At the r²SCAN level, HgCd7Te8 [F-43m] shows a mean static permittivity of 11.7, a mean polar phonon of 18 meV and a mean phonon of 12 meV.
At the r²SCAN level, Ag2CdO4 [I4_1/a] shows an electron Frohlich coupling of 1.40, an electron polaron binding of 49 meV and a mean longitudinal polar phonon of 35 meV.
According to r²SCAN, CsXeF7 [P2_13] has a vibrational free energy (50 K) of 43 meV/atom, a vibrational free energy (100 K) of 38 meV/atom, a vibrational free energy (200 K) of 18 meV/atom, a vibrational free energy (298 K) of -11 meV/atom, a vibrational free energy (600 K) of -139 meV/atom and a vibrational free energy (1000 K) of -367 meV/atom.
At the r²SCAN level, Sr2ZnO3 [C2/c] shows a static dielectric constant of 15.